Simulation summary

- SnGe2 (C2/m), (100) surface, 6.3 Å film, hydrogen-capped: r2SCAN valence band maximum below the vacuum level 4.78 eV
- As5 Ga6 P1 (P31m), neutral Ga vacancy defect (VGa) (site 3 of 3), 36-atom supercell, referenced to the pure elements: PBEsol (remark: doubtful) E_form 2.98 eV
- Cs2InBr4Cl (I4mm): PET-OMat-S+D3(BJ) (machine-learned potential) mean atomic volume 40.1 Å³ per atom
- Mo3 Te8 Ti1 (Cm), Te-site I (ITe) (site 1 of 4), 1 out of 16: r2SCAN+rVV10 substitutional energy -0.64 eV
- Au2 Pd1 Zn6 (C2/m): r2SCAN+SOC electronic DOS in a window of about ±0.2 eV centered on the Fermi energy 0.194 states/eV per atom
- Ge1 Mg2 Pt1 Sr1 (I4mm): r2SCAN E_form -0.71 eV/atom
- Au1 In1 Ni1 Sn1 (P3m1), neutral Sn vacancy defect (VSn) (site 3 of 3), 36-atom supercell, referenced to the pure elements: SevenNet-l3i5 (machine-learned potential) E_form 1.45 eV
- I6 In1 Sr2 Tl1 (R3): HSE06 theoretical largest spacing between adjacent energy levels near the Fermi level 3.967 eV, theoretical occupied-unoccupied gap 3.967 eV
- Cu1 N6 O12 Pb1 Tl2 (Fmmm), neutral Cu on the Tl site (CuTl), calculated in a cell of 44 atoms: HSE06 electronic DOS in a window of about ±0.4 eV centered on the Fermi energy 0.000 states/eV per atom, total spin magnetic moment of the cell 2 μ_B, highest spin magnetic moment among all atomic sites 0.654 μ_B
- V3Co7 (C2/m), (100) surface, 18.6 Å film: PBEsol (remark: doubtful: the cells may be in different spin or electronic states, so their differences needn't come from the stated change) vacuum work function 4.11 eV
- TaW6Al (P4/mmm), neutral W vacancy (site 1 of 3), 32-atom cell, from the pure elements: PBEsol E_form 2.56 eV
- Cu2 Ga1 La1 Sn1 (100) (P4/nmm), 8.7 Å thick: r2SCAN (remark: doubtful: the cells may differ in a second way, such as a distortion that only some of them made, so their differences needn't come from the stated change) E_surf 1.22 J m⁻²